First-principles data

GGA-PBE run on YScAl2N4 (space group Cmmm) finished: mean nearest-neighbour (NN) distance of aluminum for a coordination number of 6 = 2.237 Å
LDA run on Al1 In1 N6 Sc4 (space group Cmmm) finished: mean nearest-neighbour (NN) distance of aluminum for a coordination number of 6 = 2.167 Å
GGA-PBEsol run on Al2 N7 Sc4 Y1 (space group Cm) finished: mean nearest-neighbour (NN) distance of aluminum for a coordination number of 6 = 2.153 Å